{"compound": "inverse spinel MgGa2O4(1 1 0) surface", "space_group": "P4_122", "system": "a half-occupied layer of Ga termination above MgGaO4 and Ga, from the bulk band edges", "method": "HSE", "ionization energy [eV]": 7.53}
{"compound": "PbZr3O8", "space_group": "I-42m", "system": "(001) surface, ending in 2 O over 2 Zr, from the bulk band edges", "method": "r²SCAN", "ionization energy [eV]": 8.05}
{"compound": "Bi2(SeO3)2(SeO4)", "space_group": "C2/c", "system": "(1 1 0) surface, O termination above a half-occupied layer of O and Se, from the bulk band edges", "method": "HSE", "ionization energy [eV]": 7.91}
{"compound": "Sr2Ga2O5(0 1 0) surface", "space_group": "Pbca", "system": "Sr termination above a half-occupied layer of Sr and O, from the bulk band edges", "method": "HSE", "ionization energy [eV]": 4.06}
{"compound": "SrMnIrO6(0001) surface", "space_group": "P312", "system": "a half-occupied layer of Sr termination above 3 O, from the bulk band edges", "method": "HSE", "ionization energy [eV]": 4.38}
{"compound": "sellaite (MgF2)", "system": "(1 0 0) surface, F termination above Mg, from the bulk band edges", "method": "HSE", "ionization energy [eV]": 11.59}
{"compound": "wurtzite CuH(21-30) surface", "system": "CuH termination above CuH, from the bulk band edges", "method": "r²SCAN", "ionization energy [eV]": 4.58}
{"compound": "BaCoOS(1 3 0) surface", "space_group": "Cmcm", "system": "Co termination above Ba, from the bulk band edges", "method": "r²SCAN", "ionization energy [eV]": 3.62}
{"compound": "KAsOF4(1 1 -1) surface", "space_group": "P2_1/c", "system": "F (out of 3 F) termination above 2 F (out of 3 F) and O, from the bulk band edges", "method": "HSE", "ionization energy [eV]": 9.70}
{"compound": "SrMnAsF", "space_group": "P4/nmm", "system": "(114) surface, ending in As over Sr, from the bulk band edges", "method": "r²SCAN", "ionization energy [eV]": 3.56}
{"compound": "Co3AsO8(0 0 1) surface", "space_group": "C2/m", "system": "a half-occupied layer of As termination above 3 O, from the bulk band edges", "method": "r²SCAN+U", "ionization energy [eV]": 6.87}
{"compound": "HgCdTe2(1 0 0) surface", "space_group": "P-4m2", "system": "CdTe termination above HgTe, from the bulk band edges", "method": "HSE", "ionization energy [eV]": 5.41}